First-principles data

* Cu2CdS4 (#88): r2SCAN density of states within about 0.4 eV of the Fermi level 0.281 states/eV per atom
* Ru3Ni (#25): LAK density of states within about 0.2 eV of the Fermi level 0.975 states/eV per atom, mean Fermi velocity 3.672 10⁵ m/s
* RbAg2TlSe2 (#164): GAM shear modulus (Hill average) 11.75 GPa, Young's modulus (Hill average) 30.19 GPa, elastic constant C11 53.33 GPa, elastic constant C12 24.37 GPa, elastic constant C13 11.29 GPa
* Ta4TiNbFe2 (#123): r2SCAN energy of formation 0.01 eV per atom
* MgHg2Zn3Se6 (#25): vdW-DF-cx hole mass (harmonic mean over directions) 0.176 m_e
* Ru3Ir2Ni2 (R-3m), -1% biaxial strain in the (10-10) plane: r2SCAN lattice constant a 2.669 Å, lattice constant c 44.12 Å, density 14.86 g/cm³, mean distance to the nearest neighbour 2.570 Å, shortest distance from Ni to its first shell of neighbours 2.559 Å, longest distance from Ni to its first shell of neighbours 2.669 Å
* FeRh2Al (P4/mmm), spins up-up-down: PBEsol net moment 0.37 μB per atom
* Pb3SnTe4 (#65): MACE-MPA-0 (machine-learned potential) bulk modulus 38 GPa
* WMoO6 (#160): LDA mean electron mass 0.85 electron masses
* WTi2IrO8 (Cmm2): PBEsol+DMFT largest lasting moment of a d shell in the paramagnet 0.058 μB, largest instantaneous moment of a d shell 1.182 μB, mass enhancement of the quasiparticles 1.021
* MgZrNi2 (#123), P4/mmm order with 67% unlike pairs: PET-OMat-S (machine-learned potential) volume 15.3 Å³ per atom
* Li2O (Pnma): HSE06+BSE binding energy of the lowest direct exciton 1.292 eV, energy of the lowest bright exciton 6.191 eV, onset of strong absorption (10 per μm) 5.966 eV, reflectance at 589 nm 8.385 %, refractive index at 589 nm 1.815 [expt.: Li2O (cubic, Fm-3m): refractive index 1.644 (at 589 nm, 298 K)]